First-principles data

Q: What does GGA-PBEsol give for trigonal SrRhO₆I (space group P312, trigonal)?
A: The mean electron effective mass is 1.12 m_e.

Q: What does r2SCAN+D4 give for monoclinic C₁₈H₁₅NO₂ (space group P2₁, monoclinic) (at 1.5 GPa)?
A: The mean electron effective mass is 2.10 m_e.

Q: What does AK13 give for triclinic C₆H₆In₂F₂O₄ (space group P1̄, triclinic) (at 0.5 GPa)?
A: The mean electron effective mass is 1.52 m_e.

Q: What does HSE06 hybrid DFT give for monoclinic Ca₅P₈ (space group C2/m, monoclinic) (+1% biaxial strain in the (001) plane)?
A: The mean electron effective mass is 0.48 m_e.

Q: What does TASK give for CsIF6 (space group R-3m) (remark: doubtful)?
A: The mean electron effective mass is 4.07 m_e.

Task: estimate the r2SCAN+rVV10 result for YInHf2O7 (space group Imma).
Answer: mean electron effective mass 0.34 m_e

Q: What does r2SCAN+D3(BJ) give for rhombohedral Al₆GaP₄As₃ (space group R3m, rhombohedral) (+1.6% biaxial strain in the (0001) plane)?
A: The mean electron effective mass is 0.35 m_e.

Q: What does GGA-PBEsol give for Ti3Pt2NiSi3 (space group P3m1) (-1% uniaxial strain along [11-20]) (remark: doubtful)?
A: The mean electron effective mass is 1.93 m_e.

Task: estimate the HSE06 hybrid DFT result for monoclinic Cs₂Hg₂Br₂I₃Cl (space group Pm, monoclinic) (-1.6% uniaxial strain along [001]) (remark: doubtful: it relaxed to a cell whose proportions differ from the given one's by over 8%).
Answer: mean electron effective mass 0.53 m_e

Q: What does BEEF-vdW give for trirutile zinc tantalate (remark: doubtful)?
A: The mean electron effective mass is 1.38 m_e.

Q: What does GGA-PBEsol give for LiYbSe2 (space group R-3m)?
A: The mean electron effective mass is 0.38 m_e.

Q: What does GGA-PBEsol give for orthorhombic Ti₂Pd₂GaSb (space group Ama2, orthorhombic) (remark: doubtful: it relaxed to a cell whose proportions differ from the given one's by over 8%)?
A: The mean electron effective mass is 1.05 m_e.

Task: estimate the HLE16 result for trigonal HgB₂C₈N₈ (space group P3̄m1, trigonal) (at 1 GPa).
Answer: mean electron effective mass 1.48 m_e

Task: estimate the GGA-PBEsol result for rhombohedral ZnHfO₃ (space group R3c, rhombohedral).
Answer: mean electron effective mass 0.39 m_e

Q: What does rev-vdW-DF2 give for Sc2Se3 (space group Pnma) (remark: doubtful: the gap is so narrow that the bands may be inverted)?
A: The mean electron effective mass is 0.59 m_e.

Task: estimate the r2SCAN meta-GGA result for orthorhombic Li₃Ba₂SrAsSb₂ (space group Amm2, orthorhombic).
Answer: mean electron effective mass 0.37 m_e

Q: What does r2SCAN meta-GGA give for monoclinic Ag₄Cd₂SnGeS₈ (space group Pm, monoclinic)?
A: The mean electron effective mass is 0.15 m_e.

Task: estimate the r2SCAN meta-GGA result for tetragonal Rb₂GeBr₂I₂ (space group I4/mmm, tetragonal) (+1% biaxial strain in the (001) plane).
Answer: mean electron effective mass 0.21 m_e

Q: What does DFT-LDA give for monoclinic C₃H₃BrN₂O₃ (space group P2₁/m, monoclinic)?
A: The mean electron effective mass is 4.56 m_e.

Q: What does r2SCAN meta-GGA give for Ba2SnO4 (space group Fddd)?
A: The mean electron effective mass is 0.43 m_e.

Q: What does MS1 give for tetragonal InGa₂BAs₄ (space group P4̄m2, tetragonal)?
A: The mean electron effective mass is 0.06 m_e.

Task: estimate the r2SCAN meta-GGA result for rhombohedral HgCdS₂ (space group R3m, rhombohedral).
Answer: mean electron effective mass 0.06 m_e

Task: estimate the DFT-LDA result for MgCdZn2S4 (space group R3m) (+0.75% biaxial strain in the (0001) plane).
Answer: mean electron effective mass 0.17 m_e

Q: What does HSE06+D3 give for monoclinic C₂H₈FN₄O₄P (space group Cc, monoclinic) (-1.5% uniaxial strain along [001])?
A: The mean electron effective mass is 3.14 m_e.